Computed values

Q: What does DFT-PBE give for TiZrPbSrO<sub>6</sub> [#25] (remark: doubtful: the cell and its end members may not have kept one structure)?
A: The mixing energy relative to SrPbTi<sub>2</sub>O<sub>6</sub> and SrPbZr<sub>2</sub>O<sub>6</sub> in the P4mm structure is -0.916 meV atom⁻¹.